Simulation summary

## orthorhombic Mo2C (molybdenum hemicarbide) (Pbcn), vanadium interstitial
r²SCAN results
Bader charge on V: 0.87 e
V site moment, m(V): 0 μ_B
Ω_rel: 12.2 Å³
shortest V-C interatomic distance: 2.20 Å
shortest V-Mo interatomic distance: 2.27 Å

## Co_2/α-MoO3(010) (clean surface), most stable configuration found, no reaction with the surface
rev-vdW-DF2 results
remark: the same calculation in r2SCAN+rVV10 missed its lab check; may include a change of the surface itself; an atom lies within the surface; a cluster changed between flat and heaped in this method; the flat form isn't level
formation energy per atom with respect to bulk metal: 1.14 eV
energy released per atom on forming the adsorbed cluster from free gas-phase atoms (positive if exothermic): 4.03 eV

## amorphous InGaZnO4 with 6.9 OH per nm², band of the O-H stretch of hydrogen-bonded OH bonded to Ga (one mode per cell) at the reacting site after the step O-SnMe3* + H2O → O-SnMe2(OH)* + CH4 (earlier: SnMe4 binds at O-H and loses Me as CH4), 1.2 nm² cell
PBEsol results
remark: such values missed their lab check in r2SCAN+rVV10; one small patch, and a learned potential made the glass; another conformer than in r2SCAN+rVV10; the product may have lower forms
harmonic wavenumber: 3174 cm-1

## bare Ni(111), adsorbed product of the step CoCp(CO)2 → Co(C5H5)(CO)* + CO*, coverage 1.20 per nm²
r2SCAN on r2SCAN+rVV10 geometries results
remark: the product may have lower forms
work function of the adsorbate-covered surface: 4.56 eV

## SiO2 on (001) silicon under 1.5% in-plane biaxial compression, Si atom (bonded to 4 O at 1.61 to 1.62 Å; bonded to the added O; 4.7 Å into the amorphous SiO2 from the interface) at interstitial O (charge -1; spin moment 1 μB; 4.1 Å into the amorphous SiO2 from the interface) in a stack
PBEsol ΔSCF on HSE06 geometries results
remark: atoms' shifts narrowly missed their lab check; one small model of the interface; the mean of any spin-split line; includes a wider rearrangement of the stack; atoms move off their sites; a lower structure may be missing; the frozen core made Si's shifts 12% too large in test molecules; includes this model's interface dipole; not converged with the cell's size
Si 2p XPS chemical shift from the mean binding energy inside the defect-free silicon: 3.54 eV

## hexagonal boron nitride, Si substitutional on B next to an O substitutional on N, at the measured lattice, charge -2, atom: O with 2 B at 1.35 to 1.52 Å, part of the defect
r²SCAN results
net Bader charge on O in the ground state: -1.59 e

## TiN(111) with 1 ML O in the next-layer N positions and H on one third of the O, band of the bend of OH bonded to three Ti (mixed with the symmetric Ti-O stretch of O bonded to three Ti; the higher in wavenumber of 2 such; 3 modes per cell), computational cell 0.9 nm² in area
PBEsol results
remark: not checked against measurements; an idealized termination
surface-normal component of the infrared intensity per cell: 0.0 km/mol

## hexagonal Os (osmium) (P6_3/mmc), suspended (11-20)-oriented film, 0.69 nm in thickness,, at 300 K, for charge transport in the [0001] direction in a slab of 5 atomic planes
RPBE on rescaled r2SCAN geometries results
remark: not checked against measurements
σ/σ_bulk in the constant relaxation time approximation with τ = τ_bulk: 0.431

## diamond cubic elemental silicon (Fd-3m), Ga substitutional next to an Al substitutional, spin-polarized, total moment 0 μB at charge state 0 and 1 μB at charge state -1
HISS results
remark: such values missed their lab check
Franck–Condon relaxation energy in charge state 0 after a vertical transition from charge state -1: 0.29 eV
Huang–Rhys factor for lattice relaxation after the charge-state change -1 → 0, evaluated in charge state 0: 14
effective harmonic phonon energy of the q = 0 potential energy curve in the 0/-1 configuration coordinate diagram: 20 meV
Franck–Condon relaxation energy in charge state -1 after a vertical transition from charge state 0: 0.41 eV
Huang–Rhys factor for lattice relaxation after the charge-state change 0 → -1, evaluated in charge state -1: 14
effective harmonic phonon energy of the q = -1 potential energy curve in the 0/-1 configuration coordinate diagram: 29 meV

## surface reaction SiFN(CH3)2(a) → N(CH3)2(a) + SiF(a) on ZrSi2(021) terminated by Si (cell with c < a < b)
harmonic transition-state theory on optB88-vdW//rev-vdW-DF2 results
remark: the same calculation in rev-vdW-DF2 missed its lab check on barriers
log10(k1/s⁻¹), forward step, T = 200 °C: 6.8
log10(k1/s⁻¹), forward step, T = 300 °C: 7.9
log10(k1/s⁻¹), forward step, T = 400 °C: 8.6
log10 of the reverse rate constant in s⁻¹ at 300 °C, per site at unit coverages: 2.9

## a-InGaZnO (In:Ga:Zn = 3:1:2), Zn atom (bonded to 5 O; 3.90 Å from the defect) at an O vacancy with one H 3.3 Å away (charge -1; as H on metal; the missing O was bonded to 3 In and 1 Zn; the metals nearest to the vacant site are In at 1.7 Å, In at 2.1 Å, In at 2.5 Å, In at 2.7 Å and Zn at 3.7 Å)
r²SCAN results
remark: not checked against measurements; a learned potential made the glass; it may ionize in a larger cell; metals trap two of the electrons, and in HSE06 such forms are almost never as stable as charge +1; without the cell's charged background, about 0.2 eV higher per unit of positive charge; with the core hole its sign may differ
Zn 1s binding energy shift in the initial-state approximation, relative to the Zn mean in the pristine film: -0.61 eV
Zn 1s binding energy shift in the initial-state approximation, relative to the same atom without the defect: 0.09 eV

## low-cristobalite SiO2 (101) facet terminated by single silanols at 4.9/nm², O atom (bonded to C and Ti; one of 4 alike) of intact adsorbed Ti(OEt)4, areal coverage of 0.61 per square nanometer
r2SCAN ΔSCF on r2SCAN+rVV10 geometries results
remark: not checked against measurements
core-level O 1s binding-energy shift (relative to O bonded to C and Ti in gaseous Ti(OEt)4): 0.06 eV
initial-state part of the O 1s shift (relative to O bonded to C and Ti in gaseous Ti(OEt)4): 0.65 eV

## wurtzite aluminium nitride, Al vacancy defect next to a Hf substitutional on Al, charge +1, spin 3/2, about Cs symmetry, nucleus: Al with 4 N at 1.87 to 1.88 Å, 1.87 Å from the atom with the most spin, mean of 2 alike
HSE06 results
remark: the ground state is unsure; the isotropic part lacks core polarization
smallest-magnitude principal value of the ²⁷Al hyperfine tensor: -8.78 MHz
aluminum-27 A-tensor principal value ranked second by magnitude: -9.84 MHz
largest-magnitude principal value of the ²⁷Al hyperfine tensor: -10.0 MHz

## Al(N(CH3)2)Cp adsorbed on Al/Cu-terminated η2-CuAl(001) (axes b < c < a)
r2SCAN+rVV10//rev-vdW-DF2 results
remark: the same calculation in rev-vdW-DF2 missed its lab check
formation energy ΔEf with respect to solid aluminum and gaseous CH4, NH3 and H2: 6.51 eV

## bare α-Al2O3(0001), reaction Ta(NtBu)(NEt2)3 → Ta(NtBu)(NEt2)2* + NEt2* (dissociative adsorption), simulation box cross-sectional area: 1.37 nm2
rev-vdW-DF2//r2SCAN+rVV10 results
remark: r2SCAN+rVV10 missed its lab check on barriers
ΔE‡ relative to the adsorbed reactants: 0.62 eV
saddle-point energy relative to the reactant asymptote: -3.15 eV
backward energy barrier: 0.09 eV

## gas-phase proton-transfer reaction MoH3Cl + H2 → MoH4 + HCl
transition-state theory with Eckart tunneling on r2SCAN-D4//ωB97X-D3(BJ) results
remark: the same calculation in ωB97M-V missed its lab check on rates
log₁₀[k∞(100 °C)/(cm³ molec⁻¹ s⁻¹)]: -30.8
log₁₀[k∞(200 °C)/(cm³ molec⁻¹ s⁻¹)]: -26.4
log₁₀[k∞(300 °C)/(cm³ molec⁻¹ s⁻¹)]: -23.5
log₁₀[k∞(400 °C)/(cm³ molec⁻¹ s⁻¹)]: -21.5

## surface reaction OCCH2CC(O)O_ads → CH2CC(O)O_ads + CO_ads over Ir(100)
harmonic transition-state theory on rev-vdW-DF2 results
remark: this method missed its lab check on barriers
log10(k1/s⁻¹), forward step, T = 200 °C: 5.9
log10(k1/s⁻¹), forward step, T = 300 °C: 7.3
log10(k1/s⁻¹), forward step, T = 400 °C: 8.3
log10 of the reverse rate constant in s⁻¹ at 300 °C, per site at unit coverages: -0.8

## H-saturated Ge(100)-(2×1) dimer surface, one H per dimer atom, reaction Ge-H* + SiH3(NiPr2) → Ge-NiPr2* + SiH4 (ligand's swap with surface hydrogen), slab model with a 1.28 nm² lateral cell
ωB97M-V//r2SCAN+rVV10 results
remark: not checked against measurements
precursor-state adsorption energy before reaction (negative = bound): -0.59 eV
energy change on going from the separated reactants to the separated products: 0.47 eV
E(separated products, best site found) − E(separated reactants): 0.07 eV
reaction energy ΔE, separated reactants → adsorbed products (before desorption): 0.13 eV
E_des (product): 0.34 eV

## pristine NiSi(010) in the Pnma setting with b as the smallest lattice parameter, F atom (in F2S; bonded to S; F-S 1.63 Å) of reacted SF4 (split into F2S (on Ni) and 2 × F (on Si)), areal coverage of 0.89 per square nanometer
RPBE ΔSCF on r2SCAN+rVV10 geometries results
remark: its lab check passed, but had no case like this; the thin slab distorts; the surface is metastable, as it has a lower form; other products may be lower
F 1s binding energy (referenced to the Fermi level, calibrated to one measured line): 684.82 eV

## hexagonal GaN (gallium mononitride) (P6_3mc), Zn substituting for Ga at an a-type threading edge dislocation (TED), Burgers vector 1/3⟨11-20⟩, line along [0001], glide plane (1-100), core structure: 5/7 ring, one defect per 10.4 Å of line
r²SCAN results
remark: not checked against measurements
(+1/-1) transition level above the bulk valence band maximum for the defect at the dislocation core: 1.48 eV
charge transition level ε(0/-1) in the bulk, relative to the VBM: 0.17 eV

## gas-phase ion-pair formation e⁻ + Mg(EtCp)F → MgF⁺ + EtCp⁻ + e⁻
r2SCAN-D4//ωB97X-D3(BJ) results
remark: not checked against measurements
thermochemical reaction threshold ΔE(0 K): 9.60 eV

## a-InGaZnO (In:Ga:Zn = 2:3:1), Ga atom (neighbours O at 1.83, 1.84 and 1.95 Å; H at 1.52 Å; nearest metal In at 3.11 Å; 1.52 Å from the defect) at an O vacancy holding two H (charge 0; as two H on metals; the missing O was bonded to 2 In and 2 Ga; nearest metals Ga at 2.2 Å, In at 2.3 Å, In at 2.4 Å, Ga at 2.5 Å and In at 3.4 Å)
LAK on r2SCAN geometries results
remark: such values missed their lab check; a learned potential made the glass; the sign means little, as η is near 1
NQCC C_Q for Ga-71: 28.5 MHz
electric-field-gradient (EFG) asymmetry η: 0.90

## HfZrO4 (Pc), W on Hf's site next to a vacancy of Hf, polar orthorhombic phase, Hf and Zr in alternate (001) planes, charge -1, spin 1/2, about C1 symmetry, nucleus: Hf with 7 O at 2.02 to 2.26 Å, 2.12 Å from the atom with the most spin
DD-PBE0 on HSE06 geometries results
remark: this charge is never the stable one; the isotropic part lacks core polarization
A_iso(¹⁷⁷Hf): -20.7 MHz
¹⁷⁷Hf anisotropic hyperfine parameter b (A∥ = a + 2b): 0.84 MHz

## indium adatom on free-standing single-layer 1T-PtS2
r2SCAN+rVV10 + spin-orbit coupling results
remark: depends on the cell's size; such values missed their lab check
transition level ε(0/−1) measured from the VBM: 2.26 eV
transition level ε(0/−1) measured down from the CBM: -0.25 eV
CTL (0/-1) w.r.t. vacuum: -4.34 eV